First-principles data

| Formula | Symmetry | Method | Result |
|---|---|---|---|
| KCo2O3 | P21 | r2SCAN+U | crystal density 4.05 g/cm^3 |
| Rb2AuAs | P3121 | r2SCAN meta-GGA | crystal density 5.09 g/cm^3; decomposition energy ΔE_d (compound minus competing phases) 35 meV atom⁻¹; E_coh 2.51 eV/atom |
| LiBe2(BO3)F2 | Cc | r2SCAN meta-GGA | crystal density 2.43 g/cm^3; E_coh 5.84 eV/atom |
| V3Os | Fm-3m | r2SCAN meta-GGA | crystal density 10.75 g/cm^3; decomposition energy ΔE_d (compound minus competing phases) -27 meV atom⁻¹; E_coh 5.95 eV/atom; N(E_F) 0.47 per eV per atom |